The (11-20) surface of Ag2InGaO4 (P-3m1) (ending in Ag2InGaO4 over Ag2InGaO4) was studied in r2SCAN, where its tensile surface stress averaged over directions equals 1.4 N/m.
Within r2SCAN, a (01$\bar{1}$8)-oriented surface of Hf$_{4}$C$_{3}$N (R$\bar{3}$m) (terminated by Hf$_{4}$C$_{3}$N over Hf$_{4}$C$_{3}$N) is found to have a tensile surface stress averaged over directions of 3.0 N/m.
Within r2SCAN, a (0001)-oriented surface of C14 Re$_{2}$Nd (terminated by half a layer of Re over Nd) is found to have a tensile surface stress averaged over directions of 3.8 N/m.
A (1 0 $\bar{1}$)-oriented surface of bismuth ruthenium oxide Bi$_{6}$RuO$_{12}$ (P$\bar{1}$) (terminated by Bi over O and BiO) was studied in r2SCAN, where its tensile surface stress averaged over directions equals 0.0 N/m.
A (1 0 0)-oriented surface of hafnium gallium antimonide Hf$_{3}$Ga$_{2}$Sb (Pbcm) (terminated by Sb over Hf) was studied in r2SCAN, where its tensile surface stress averaged over directions equals 3.7 N/m.
Within r2SCAN, a (0 1 0)-oriented surface of scandium iron silicide Sc$_{3}$Fe$_{2}$Si$_{3}$ (Cmcm) (terminated by 2 Sc over 2 Si) is found to have a tensile surface stress averaged over directions of 0.6 N/m.
Within r2SCAN, a (0 1 2)-oriented surface of strontium silver bismuth fluoride SrAg$_{2}$BiF$_{8}$ (P$\bar{1}$) (terminated by F over F, F and F) is found to have a tensile surface stress averaged over directions of 0.3 N/m.
A (1 1 1)-oriented surface of C$_{9}$H$_{7}$BrCuN$_{3}$O$_{2}$ (P$\bar{1}$) (terminated by OH$_{2}$ (out of C$_{4}$O$_{2}$H$_{4}$) over C$_{4}$OH$_{2}$ (out of C$_{4}$O$_{2}$H$_{4}$) and CuC$_{4}$N$_{2}$H) was studied in r2SCAN+rVV10, where its tensile surface stress averaged over directions equals 0.2 N/m.